First-principles data

Formula, Space group, System, Theory, Volume [Å³ per atom]
AlAuCuSc4Zn, "R3m, rhombohedral", "SL with (m, n) = (1, 1)", MACE-MPA-0 (machine-learned potential), 18.9